Q: What does rev-vdW-DF2 give for the band of the C-C stretch of CH3 bonded to C (the lower in wavenumber of 2 such; one mode per cell) at the reacting site after the step O-HfCl3* + iPrOH → O-HfCl2(OiPr)* + HCl (earlier: HfCl4 binds at O-H and loses Cl as HCl) on (101)-oriented alpha-cristobalite SiO₂ with 4.9 Q3 Si-OH surface sites per nm² (slab model with a cell area of 1.6 nm²) (remark: such values missed their lab check in r2SCAN+rVV10; the product may have lower forms)?
A: The harmonic wavenumber is 846 cm-1.